First-principles data

4H-silicon carbide [P6$_3$mc], magnesium–oxygen complex (Mg$_{Si}$–O$_{i}$), 4H polytype, charge 0, Cs symmetry, atom: the defect's O, with 1 C, 1 Si and 1 Mg as neighbours; r²SCAN; Einstein wavenumber ν̃_E in the stiffest direction with the remaining atoms held fixed: 963 1/cm; Einstein wavenumber along the intermediate principal axis (all other atoms fixed): 579 1/cm; lowest principal Einstein frequency of the atom with the rest of the lattice held fixed: 263 1/cm